Simulation summary

According to DFT (r2SCAN), the B_N defect (site 1 of 5) in trigonal Ti3Cr3CN5 (space group P3m1, trigonal) (site fraction 1/20) (remark: not the ground state) has an a of 2.994 Å, a c lattice constant of 14.55 Å, a doped-site bond distance d_avg, averaged over the 6 nearest neighbours of 2.136 Å and a lattice volume change on a per-atom basis of 0.590 %. At the vdW-DF-C09 level, the Se_Te defect in tetragonal MnTe (space group I-4m2, tetragonal) (site fraction 1/16) (remark: doubtful: it includes the strain energy of another functional's geometry) shows an energy of substitution of -0.80 eV. According to DFT (r2SCAN), the tetragonal V4WIr5(110) surface (space group P4/mmm, tetragonal) (7.7 Å thick film) has an average nearest-neighbor distance of 2.577 Å, a film thickness t from the outermost nuclear positions of 5.750 Å and a smallest interatomic separation of 2.543 Å. At the DFT (r2SCAN) level, the Ru_Nb defect (6-fold site) in hexagonal perovskite Ba5Nb4O15 (site fraction 1/4) shows an a of 5.783 Å, a c lattice constant of 11.78 Å, a doped-site bond distance d_avg, averaged over the 6 nearest neighbours of 1.980 Å and a lattice volume change on a per-atom basis of -1.286 %.